Simulation summary

compound & symmetry & method & result \\
\hline
La3CuAu2In3 & P-62m & r²SCAN & formation energy -0.8 eV per atom \\
Ca2Cu4AuAs3 & P-4m2 & r²SCAN & plasma frequency 3.65 eV; rms Fermi velocity 5.46 ×10⁵ m/s; resistivity times mean free path 25.0 ×10⁻¹⁶ Ω m²; lowest plasma frequency 2.32 eV; highest plasma frequency 4.15 eV; resistivity times mean free path along best axis 20.8 ×10⁻¹⁶ Ω m² \\